Crystal; Symmetry; System; Theory; Result; observed
N4NaSi2Y; I-4, #82; -; r2SCAN meta-GGA; "density 4.02 g/cm³; energy above competing phases 61 meV/atom; cohesive energy 5.55 eV/atom"; -
As4KPaTh2; R-3m, #166; -; r2SCAN meta-GGA; "density 7.35 g/cm³; cohesive energy 5.09 eV/atom; states at Fermi level 0.337 per eV per atom"; -
Ba5Nb2O10; C2221, #20; -; r2SCAN meta-GGA; "density 5.86 g/cm³; cohesive energy 6.12 eV/atom"; -
CdCl2H6N2; Cmm2, #35; -; r²SCAN+rVV10; "density 2.77 g/cm³; energy above competing phases -59 meV/atom; cohesive energy 3.24 eV/atom"; -
alpha-Sr3(PO4)2; R-3m; -; r²SCAN+rVV10; "density 4.59 g/cm³; energy above competing phases -63 meV/atom; cohesive energy 5.97 eV/atom"; density 4.53 g/cm³ (trigonal)
O22Sn8Zr3; P-1, #2; -; r2SCAN meta-GGA; "density 6.57 g/cm³; energy above competing phases 36 meV/atom; cohesive energy 5.55 eV/atom"; -
Hf(HPO3)2; P-3m1; -; r2SCAN meta-GGA; "density 3.93 g/cm³; energy above competing phases -17 meV/atom; cohesive energy 5.50 eV/atom"; -
Ba2Cu12La5; R-3m, #166; -; r2SCAN meta-GGA; "density 6.41 g/cm³; cohesive energy 3.87 eV/atom; states at Fermi level 0.692 per eV per atom"; -
AlBe3Ga7I16; P1, #1; -; r²SCAN+rVV10; "density 4.43 g/cm³; cohesive energy 2.68 eV/atom"; -
Ga4Re; Im-3m, #229; spin-restricted; r2SCAN meta-GGA; "density 8.11 g/cm³; cohesive energy 3.92 eV/atom; states at Fermi level 0.359 per eV per atom"; -
RbGeBr3; Cc; -; r²SCAN+rVV10; "density 3.90 g/cm³; cohesive energy 3.05 eV/atom"; -
BiO4Y; P4/nbm, #125; -; r²SCAN+rVV10; "density 7.72 g/cm³; cohesive energy 5.33 eV/atom"; -
Li7Mg2Ga7O16; P2/m; -; r2SCAN meta-GGA; "density 4.93 g/cm³; energy above competing phases 37 meV/atom; cohesive energy 4.74 eV/atom"; -
BiF4K; P4/mmm, #123; -; r2SCAN meta-GGA; "density 5.48 g/cm³; energy above competing phases 23 meV/atom; cohesive energy 3.88 eV/atom"; -
BaNiSi; Pnma, #62; -; r2SCAN meta-GGA; "density 5.02 g/cm³; energy above competing phases 6 meV/atom; cohesive energy 4.30 eV/atom; states at Fermi level 0.64 per eV per atom"; -
Nb20Al4Sn12O; P-62m; no spin; r2SCAN meta-GGA; "density 8.30 g/cm³; cohesive energy 5.27 eV/atom; states at Fermi level 0.426 per eV per atom"; -
AlSi38BC38N2; Pm; -; r2SCAN meta-GGA; "density 3.23 g/cm³; energy above competing phases 35 meV/atom; cohesive energy 6.40 eV/atom"; -
Rh8Sn13Te12; R-3, #148; -; r²SCAN+rVV10; "density 7.85 g/cm³; energy above competing phases 42 meV/atom; cohesive energy 4.16 eV/atom; states at Fermi level 0.15 per eV per atom"; -
CsCl-type OsZr; -; -; r2SCAN meta-GGA; "density 13.33 g/cm³; energy above competing phases -113 meV/atom; cohesive energy 7.49 eV/atom; states at Fermi level 0.18 per eV per atom"; -
GeSe; R-3m; -; r²SCAN+rVV10; "density 5.30 g/cm³; cohesive energy 3.62 eV/atom"; GeSe (Pnma): density 5.6 g/cm³, cohesive energy 642 kJ/mol, or 3.33 eV per atom (heats of formation)
CuLaS2; P21/c, #14; -; r²SCAN+rVV10; "density 5.42 g/cm³; cohesive energy 5.34 eV/atom"; density 5.29 g/cm³ (monoclinic, single crystal, directly measured density)
Ca3Cu2Li3P2; R3m, #160; -; DFT (PBE); "density 2.78 g/cm³; energy above competing phases 57 meV/atom; cohesive energy 3.08 eV/atom; states at Fermi level 0.35 per eV per atom"; -
Cl3CuKTl; Cmcm, #63; -; rev-vdW-DF2; "density 4.45 g/cm³; energy above competing phases 6 meV/atom"; -
Na3Al3(PO4)4; P-1; -; r2SCAN meta-GGA; "density 3.12 g/cm³; energy above competing phases 46 meV/atom; cohesive energy 5.51 eV/atom"; -
NbPPt5; P4/mmm, #123; -; DFT (PBEsol); "density 17.03 g/cm³; states at Fermi level 0.69 per eV per atom"; -
GaO6Sr2Ta; I4/m, #87; -; r2SCAN meta-GGA; "density 7.07 g/cm³; energy above competing phases -35 meV/atom; cohesive energy 6.19 eV/atom"; -
LiBaRh4; P-6m2; -; r2SCAN meta-GGA; "density 8.68 g/cm³; energy above competing phases 84 meV/atom; cohesive energy 4.31 eV/atom; states at Fermi level 0.84 per eV per atom"; -
F7HfTl; P42nm, #102; -; r2SCAN meta-GGA; "density 6.32 g/cm³; energy above competing phases 33 meV/atom; cohesive energy 4.74 eV/atom"; -
F5K3Zn; P4/mmm, #123; -; r2SCAN meta-GGA; "density 3.14 g/cm³; energy above competing phases 9 meV/atom; cohesive energy 3.81 eV/atom"; -
O6Sb2U; C2/m, #12; -; r²SCAN+rVV10; "density 7.26 g/cm³; energy above competing phases 7 meV/atom; cohesive energy 5.47 eV/atom"; -
Li4S3Si2; P-3m1, #164; -; r2SCAN meta-GGA; "density 1.89 g/cm³; cohesive energy 3.83 eV/atom"; -
LaRh; P63/mmc, #194; -; DFT (PBE); "density 7.99 g/cm³; energy above competing phases -66 meV/atom; cohesive energy 5.72 eV/atom; states at Fermi level 0.34 per eV per atom"; -